First-principles data

Within PBEsol on r2SCAN geometries, slip by 1/2[1-11] on (110) in IrAl [Pm-3m, No. 221] (remark: not checked against measurements) is found to have a generalized stacking fault energy (GSFE) at the end of the slip path, relaxed only normal to the fault plane of 1364 mJ/m².